tetragonal W3MoS12 (No. 75) by r2SCAN+D3(BJ) (remark: doubtful: the cell and its end members may not have kept one structure) → mixing energy relative to WS3 and MoS3 in the P4/ncc structure -0.099 meV atom⁻¹
orthorhombic SnSeS (No. 74) by GGA-PBEsol → computed Eg (direct) 0.256 eV
W2C (P-31m) by r²SCAN → lattice constant a 5.242 Å, lattice constant c 4.735 Å; vs lab value: a = 5.185, c = 4.723 Å (ε-Fe2N type, powder, sintered at 1920 K, composition about WC0.43-0.45, neutron diffraction)
ilmenite nickel titanate (No. 148), substitutional Fe on the Ni site, with 25% iron by HSE (remark: not the ground state) → computed gap between the highest occupied and lowest unoccupied levels 1.981 eV, net magnetic moment of the simulation cell (spin only) 10 μ_B, largest local spin magnetic moment μ_spin 3.673 μ_B